Simulation summary

Na3IrH6 [Pnma] was studied in r²SCAN, where its nearest-neighbour bond length d(Ir–H) equals 1.66 Å and its nearest-neighbour bond length d(Na–H) equals 2.13 Å.

C10H10N4O [Cc] was studied in r2SCAN+rVV10, where its C46 equals 0.4 GPa.

Within r2SCAN+rVV10, Cs2RbAu3Sb2 [R-3m] is found to have an occupation n_5s per Sb atom of 1.7, an occupied Sb 5s band centre relative to the VBM of -8.56 eV, an occupation n_5p per Sb atom of 4.2 and an occupied Sb 5p band centre relative to the VBM of -1.65 eV.

Within HSE, CsNaNiH6 [P312] is found to have a calculated smallest direct band-gap energy E_g,dir of 5.10 eV and a calculated band gap including spin-orbit coupling of 4.71 eV.

Within r²SCAN, CaPd2SnSb [P4/nmm] is found to have an average Bader charge of Ca of 1.45 e, an average Bader charge of Pd of -0.78 e, an average Bader charge of Sn of 0.24 e and an average Bader charge of Sb of -0.14 e.

K3La2PuS6 [C2/m] was studied in r2SCAN+rVV10, where its depth of the other spin channel's band edge below the valence band maximum equals 1.51 eV and its conduction band edge splitting ΔE_c between spin channels equals 0.55 eV.

Cd2Mn(PO4)2 [P-1] was studied in r2SCAN+U, where its effective density of states for holes at T = 300 K equals 4.8e+20 per cm³, its separation of the two highest valence bands in the VBM spin channel equals 0.67 eV and its magnitude of the VBM offset between spin channels equals 1.24 eV.

Within r²SCAN, Cu4AuZn [P6/mmm] is found to have a zz component of the Cu electric-field-gradient tensor in its principal axis system of 1.08 ×10²¹ V/m², a quadrupole asymmetry parameter for copper of 0.00, a magnitude of C_Q(Cu) of 5.74 MHz, a highest Cu NQR frequency of 2.87 MHz, a zz component of the Zn electric-field-gradient tensor in its principal axis system of -4.27 ×10²¹ V/m² and a quadrupole asymmetry parameter for zinc of 0.00.